Crystal  Space group  experiment  Method  Calculated energy gap [eV]
rhombohedral PdBa₄O₆  R3̄c  -  HSE06  2.90
γ-GeTe  Pnma  GeTe (R3m): optical gap 0.8 eV (crystalline, approximate absorption edge, probably Burstein-shifted above the true gap)  HSE06+D3  0.41